Q: What does RPBE on rescaled r2SCAN geometries give for the substitutional Al-S pair (both on Ru sites) in Ru (space group P6_3/mmc) (supercell size: 96 sites) (remark: not checked against measurements; the interaction reaches far, so further shells and periodic images may matter; only an order of magnitude, with no vibrational entropy)?
A: The equilibrium log₁₀[c_pair/(c1 c2)] in dilute solution at 100 °C (c1 and c2 for unpaired atoms, all concentrations per host atom) is 4.6 and the equilibrium log₁₀[c_pair/(c1 c2)] in dilute solution at 400 °C (c1 and c2 for unpaired atoms, all concentrations per host atom) is 2.8.